Calculated properties

1. Ti₃SnO₈ (P2): r²SCAN+rVV10 bulk modulus 222 GPa
2. Ti₂Au (I4/mmm): r2SCAN bulk modulus 147 GPa
3. Sc₃Mg₃In₂ (P4/mmm): r²SCAN+rVV10 bulk modulus 57 GPa
4. LaCrTeO₆ (P3̄1c): r²SCAN+U bulk modulus 147 GPa
5. Al₃TiN₄ (Pm3̄m): PBEsol bulk modulus 267 GPa
6. GeAsTe₃ (R3̄): r²SCAN+rVV10 bulk modulus 28 GPa
7. Ni₂CoTi₃(PO₄)₆ (R3): r²SCAN+U bulk modulus 141 GPa
8. TaWN₂ (P6̄m2): r2SCAN bulk modulus 379 GPa
9. LiBaYTe3 (Cmcm): r²SCAN+rVV10 bulk modulus 37 GPa
10. ScNi (Pm-3m): PBEsol bulk modulus 120 GPa
11. MgNi₂₇Si₂₆ (Pm3̄m): r2SCAN bulk modulus 195 GPa
12. TiRu₇O₁₆ (Immm): r2SCAN bulk modulus 261 GPa
13. RbLaS₄ (P4/nbm): r²SCAN+rVV10 bulk modulus 42 GPa
14. dilithium oxalate (P2₁/c): r2SCAN bulk modulus 30 GPa
15. Hf4N (Cmce): r2SCAN bulk modulus 141 GPa
16. TiNbSn (Cmcm): r2SCAN bulk modulus 134 GPa
17. FeTiTaO₆ (P4₂nm): r2SCAN bulk modulus 224 GPa
18. Sc₃OsC₄ (Immm): r2SCAN bulk modulus 203 GPa
19. GdBN₂ (R3̄c): r2SCAN bulk modulus 165 GPa
20. KBaMg₂Si₂ (P4mm): r2SCAN bulk modulus 32 GPa
21. Cs₂GeTe₄ (Pnma): r2SCAN bulk modulus 13 GPa
22. Hf₃Ru₄In (R3̄m): r2SCAN bulk modulus 205 GPa
23. LaMn₃Fe₄O₁₂ (Im3̄): r²SCAN+U bulk modulus 204 GPa
24. AgPb15Zr16O48 (R3): r2SCAN bulk modulus 105 GPa
25. ScAsTe (Pnma): r²SCAN+D4 bulk modulus 76 GPa
26. Ta4NbRe3 (Pmmm): r2SCAN bulk modulus 268 GPa
27. InTeS (P2₁/c): r²SCAN+rVV10 bulk modulus 17 GPa
28. CuMg₈Al₁₅O₃₂ (R3̄m): r2SCAN bulk modulus 199 GPa
29. Ba₃Au₃Zn (Cmcm): r²SCAN+rVV10 bulk modulus 39 GPa
30. BaLa2Mn6Si6 (I4/mmm): r2SCAN bulk modulus 64 GPa
31. Y3ZnSi2 (Pnma): r2SCAN bulk modulus 77 GPa
32. Fe₅Ni₆Ge (Immm): r2SCAN bulk modulus 183 GPa